| Compound | Case | Functional | Remark | Result |
|---|---|---|---|---|
| a-SiO2 with a free-OH surface coverage of 1.4 groups/nm² | etch step (*O)3SiF + HF(g) + H2O(g) → (*O)2SiF2 + *OH + H2O(g) (HF breaking the Si-O back bond, with H2O as the proton's relay), cleavage of the 1.65 Å bond of the Si initially coordinated by F at 1.58 Å and O at 1.63, 1.63 and 1.65 Å, cell area 1.45 nm² | RPBE//r²SCAN+rVV10 | not checked against measurements; one patch of a glass that a learned potential made; one site of one small amorphous model; the surface is metastable, as it has a lower form | E_coads (both molecules before reaction, negative when bound) -0.40 eV; reaction energy ΔE at the most favourable site found (isolated reactants to isolated products) -1.53 eV |
| Si(111), with one Br on each top Si atom | etch step (*Si)3SiBr + H2O(g) + H2O(g) → (*Si)3Si(OH) + HBr(g) + H2O(g) (H2O replacing Br, with a second H2O as the proton's relay), 1.15 nm² cell | HSE06-D3(BJ)//r²SCAN+rVV10 with a ωB97M-V cluster correction | not checked against measurements | E_coads (both molecules before reaction, negative when bound) -0.46 eV; overall reaction energy (isolated reactants to isolated products) 0.18 eV; reaction energy ΔEr (free reactants to adsorbed products, desorption excluded) -0.46 eV; ΔE for desorbing both volatile reaction products 0.64 eV |
| germanium (100)-(2×1) whose dimers each hold one SH and one hydrogen, with all SH on the same side of the row | etch step (*Ge)2(*GeH)Ge(SH) + HF(g) + HF(g) → (*Ge)(*GeH)GeF(SH) + *GeH + HF(g) (HF breaking the Ge-Ge back bond, with a second HF as the proton's relay), initial-state site: d(Ge–S) = 2.26 Å, d(Ge–Ge) = 2.45, 2.46, 2.50 Å, cell area 1.28 nm² | RPBE//r²SCAN+rVV10 | not checked against measurements | E_coads of both molecules before reaction (negative if bound) -0.23 eV; overall reaction energy, separated reactants to separated products 0.86 eV; ΔE_rxn (separated reactants → separated products, most favourable site found) 0.65 eV; energy of the adsorbed products relative to the separated reactants, before desorption 0.77 eV |
| β-Si3N4(0001) with 6.0 × 10¹⁴ F/cm² and 6.0 × 10¹⁴ NH/cm² | etch step (*N)2(*NH)SiF + HF(g) + HF(g) → (*N)(*NH)SiF2 + *NH + HF(g) (HF breaking the Si-N back bond (to *N), with a second HF as the proton's relay), computational cell spanning 1.50 nm² in the surface plane | HSE06-D3(BJ)//r²SCAN+rVV10 with a CCSD(T) cluster correction | not checked against measurements | E_coads (both molecules before reaction, negative when bound) -0.54 eV |